Co12Li2P7 [P-6] by DFT (PBE) => unit cell dimension a 8.899 angstrom, c lattice constant 3.451 angstrom
CrGeNb [P-62m] by DFT (PBE) (remark: doubtful: it includes the strain energy of another functional's geometry) => formation enthalpy -0.27 eV atom⁻¹
MnB2 [P6/mmm] by MACE-MPA-0 (machine-learned potential) (remark: not the ground state; without LO-TO splitting) => top zone-centre optical mode 868 1/cm
ErHf4Mn5Sn5 [R3m] by DFT (PBE) => formation enthalpy 0.04 eV atom⁻¹
N2ScY [C2/m] by PET-MAD-S 1.6 (machine-learned potential) => bulk modulus B0 159 GPa
platinum, +1.6% biaxial strain in the (001) plane by revTPSS => N(E) within ~0.2 eV of EF 1.764 states/eV per atom, ⟨vF⟩ 4.285 10⁵ m/s
AsEuFe2P [I4mm], -2.4% uniaxial strain along [100], other dimensions held by DFT (PBE) (remark: doubtful) => N(E) within ~0.2 eV of EF 0.883 states/eV per atom, spin polarization near the Fermi level 37.89 %
AlGaInP3 [Cm] by DFT (PBE) => calculated minimum direct band gap 1.474 eV
divanadium nitride [P-31m], on the lattice of Ta2N by PW91 => calculated electronic band gap 0.00 eV
AlAsB2P2 [Imm2], -1% uniaxial strain along [010] by PET-OMAD-S (machine-learned potential) => energy relative to the unstrained structure 0.858 meV atom⁻¹, σ_uniaxial (tensile > 0) -1.931 GPa
GeRu6Si2 [P-62m] by MACE-MPA-0 (machine-learned potential) => wavenumber of the lowest-lying optical phonon at the Brillouin zone centre (negative if imaginary) 56.34 1/cm
Al4NPSb2 [R3m], at 1 GPa by DFT (PBEsol) => volume per atom 21.4 Å3/atom
Ag5F3I2 [Immm], at 4.5 GPa by MACE-MPA-0+D3(BJ) (machine-learned potential) => volume per atom 18.0 Å3/atom
RuNiCu4Al6 [P2/m] by DFT-LDA => calculated electronic band gap 0.00 eV
CGaTa2 MAX phase [P63/mmc] by DFT (PBE) (remark: doubtful) => c lattice constant 13.67 angstrom; vs experiment: c = 13.57 Å (X-ray diffraction)
TlSe-type InGaSe2 [I4/mcm] by PET-OMat-S (machine-learned potential) => formation enthalpy -0.50 eV atom⁻¹
Hg5Se2Te3 [I-4m2] by PBE0 => calculated electronic band gap 0.37 eV
ordered W0.5Mo0.5S2, sheet, +4% biaxial strain in its plane by DFT-LDA => electron affinity 4.80 eV
B2SiV5 T2 phase, +1% uniaxial strain along [001] by r2SCAN meta-GGA => average transverse strain -0.195 %
HfTaB2 [P4/mmm], on the lattice of HfTaC2 by DFT (PBEsol) => bulk modulus B0 321 GPa
antimony(III) iodide [P63], -3.6% uniaxial strain along [11-20] by r2SCAN+D3(BJ) => c lattice constant 7.269 angstrom, ρ 4.880 g/cm3, ⟨dNN⟩ 2.802 angstrom, shortest bond length from I to its first coordination sphere 2.798 angstrom, maximum distance from I to its first-shell neighbors 3.453 angstrom, average transverse strain 0.992 %; vs experiment: unstrained SbI3 (R-3): density = 4.85 g/cm³
HfO6Pb2Sn [P4mm], P4mm order with 67% unlike pairs by revTPSS => calculated electronic band gap 2.44 eV
Fe3Co2Ni [P2/m] by DFT (PBE) => N(E) within ~0.4 eV of EF 0.886 states/eV per atom, spin polarization near the Fermi level -64.95 %, largest on-site spin moment 2.761 Bohr magnetons
titanium monosilicide [Cmmm] by PET-OMat-S (machine-learned potential) => volume per atom 14.6 Å3/atom